cubic C1 In2 Y6 (Fm-3m, cubic)
functional: HISS
computed band gap: 0.00 eV

MoIr4Cu3Al4 (C2), (100) surface, 4.1 Å film
functional: r²SCAN
mean distance to the nearest neighbour: 2.497 Å
distance between the film's outermost nuclei: 2.791 Å
shortest distance between two atoms: 2.461 Å